Computed values

formula, space group, case, theory, remark, result
Zr₅Fe₄Co, P4/mmm, -, MACE-MPA-0 (machine-learned potential), -, enthalpy of formation -0.20 eV atom⁻¹
magnesium orthostannate (Mg₂SnO₄), Pbam, -, WC, doubtful: it includes the strain energy of another functional's geometry, enthalpy of formation -2.29 eV atom⁻¹
SrGeV₂O₈, C2/m, "(100) surface plane, 8.4 Å thick film", DFT-r2SCAN, -, γ_surf 1.89 J m-2
Y₂CuGa, P4/mmm, "(110) surface plane, 4.9 Å thick film", mBEEF, -, WF 3.31 eV
EuNiSi₂, Cmcm, "Ca dopant on a Eu site (Ca_Eu), 1 out of 8", MACE-MPA-0 (machine-learned potential), not the ground state, ΔE_sub 0.31 eV
Co, Fm-3m, "(111) surface, 8.0 Å film", MVS, -, density of states N(E) averaged over approximately E_F ± 0.2 eV 0.865 states/eV per atom; spin polarisation of the electronic states near the Fermi level -72.89 %; largest on-site spin moment 1.874 μ_B
CuIrS₂, C2/m, "(100) surface plane, 5.8 Å thick film", HLE16, "doubtful: the cells may differ in a second way, such as a distortion that only some of them made, so their differences needn't come from the stated change", E_vac − E_VBM 4.80 eV
D024 TiPt₃, P6₃/mmc, "Sc dopant on a Pt site (Sc_Pt) (site 1 of 2), 1 out of 24", HSE12, -, density of states N(E) averaged over approximately E_F ± 0.4 eV 0.246 states/eV per atom
Ag2GaAl6, C2/m, "neutral C interstitial, 27-atom cell", DFT-HSE06, -, density of states N(E) averaged over approximately E_F ± 0.4 eV 0.310 states/eV per atom
HgSnS, P2₁/m, -, DFT-HSE06, -, computed electronic band gap 0.00 eV
YPt₂Ge, Pnma, -, HISS, -, density of states N(E) averaged over approximately E_F ± 0.4 eV 0.264 states/eV per atom
Cd₃ZnS₂Se₂, Cmm2, "P dopant on a Se site (P_Se), 1 out of 8", DFT-HSE06, doubtful: it includes the strain energy of another functional's geometry, ΔE_sub 2.80 eV
ordered Ge₀.₅Si₂.₅N₄, I4̄, "neutral N self-interstitial (Nᵢ), 28 atoms per supercell", r2SCAN+rVV10, -, total spin moment m_s of the cell 1 μ_B; largest on-site spin moment 0.383 μ_B
orthorhombic tungsten phosphide, -, "Zr dopant on a W site (Zr_W), 1 out of 16", DFT-HSE06, -, density of states N(E) averaged over approximately E_F ± 0.4 eV 0.326 states/eV per atom
TaPd₃, -, "(101̄0) slab, ~14 Å thick ({10-10} of the parent hexagonal lattice), outermost Pd replaced by Ni", DFT-PBEsol, -, computed electronic band gap 0.00 eV
Ba₂ScBiO₆, Fm3̄m, "Sb dopant on a Bi site (Sb_Bi), 1 out of 4", DFT-r2SCAN, -, ΔE_sub -2.68 eV